{"formula": "Ga4PAs3", "sg": "Amm2", "xc": "GFN1-xTB (tight binding)", "volume [Å³ per atom]": 24}